Calculated properties

PBEsol gives MgHgTe2 (P3m1, No. 156) (at p = 4 GPa) a frequency of the lowest Γ-point optical mode (negative values denote imaginary frequencies) of 11.02 1/cm.

HSE06 gives Zr2RuIn (P4/mmm, No. 123) a frequency of the lowest Γ-point optical mode (negative values denote imaginary frequencies) of 66.92 1/cm.

PBEsol predicts that CaCd2Zn2Te5 (Imm2) has a frequency of the lowest Γ-point optical mode (negative values denote imaginary frequencies) of 14.07 1/cm.

HSE06+D3(BJ) predicts that As2Se3 (C2/m, No. 12) (-1.5% [100] uniaxial strain) has a frequency of the lowest Γ-point optical mode (negative values denote imaginary frequencies) of 54.12 1/cm.

PET-OMAD-S (machine-learned potential) gives Ag3AsSe4 (P-43m) (-2.4% biaxial strain in the (111) plane, other dimensions held) a frequency of the lowest Γ-point optical mode (negative values denote imaginary frequencies) of -26.86 1/cm.

N12 gives ZrRuTe (F-43m) (+2.4% uniaxial strain along [111]) a frequency of the lowest Γ-point optical mode (negative values denote imaginary frequencies) of 178.2 1/cm.

PET-OMAD-S (machine-learned potential) gives TiTa2Mo3 (P4/mmm, No. 123) a frequency of the lowest Γ-point optical mode (negative values denote imaginary frequencies) of 63.62 1/cm.

PBEsol predicts that MoNi4 (R-3m, No. 166) has a frequency of the lowest Γ-point optical mode (negative values denote imaginary frequencies) of 85.06 1/cm.

MACE-MPA-0 (machine-learned potential) gives Ba3Au2Cd2As4 (P-3m1, No. 164) (using the Ba3Au2Zn2As4 cell parameters) a frequency of the lowest Γ-point optical mode (negative values denote imaginary frequencies) of 34.88 1/cm.

HSE06 predicts that Tl3In2Cl2Br3 (Cm, No. 8) ((001) biaxial strain, ε_∥ = +2.4%, ε_⊥ = 0) has a frequency of the lowest Γ-point optical mode (negative values denote imaginary frequencies) of 11.27 1/cm.

HSE12s predicts that Ti3Cu (Fm-3m, No. 225) has a frequency of the lowest Γ-point optical mode (negative values denote imaginary frequencies) of 137.6 1/cm.

HSE06+D3(BJ) gives Ga5Al3TeSe7 (P3m1, No. 156) (-0.75% isotropic strain within the (0001) plane) a frequency of the lowest Γ-point optical mode (negative values denote imaginary frequencies) of 15.04 1/cm.

r²SCAN gives SrCu2SiS4 (I-42m, No. 121) (+2.4% isotropic strain within the (001) plane) a frequency of the lowest Γ-point optical mode (negative values denote imaginary frequencies) of 41.82 1/cm, a mean high-frequency relative permittivity of 6.351 and a direction-averaged n(0) of 2.520.

PBEsol gives PdAuAg (I4mm, No. 107) a frequency of the lowest Γ-point optical mode (negative values denote imaginary frequencies) of 93.92 1/cm, a phonon-limited basal-plane resistivity at 300 K of 2.177 μΩ·cm, a phonon contribution to the c-axis resistivity at 300 K of 2.563 μΩ·cm, a dimensionless electron–phonon coupling λ_el-ph of 0.115 and a conduction-electron mean free path at 300 K of 43.92 nm.

PET-MAD-S 1.6 (machine-learned potential) gives Hg3ZnS2Te2 (Pmm2) (on the lattice of Cd3ZnS2Te2) a frequency of the lowest Γ-point optical mode (negative values denote imaginary frequencies) of 15.44 1/cm.

MEAM (force field) gives NiAl3 (C2/m) (remark: doubtful: it relaxed to a cell whose proportions differ from the given one's by over 8%) a frequency of the lowest Γ-point optical mode (negative values denote imaginary frequencies) of 157.1 1/cm.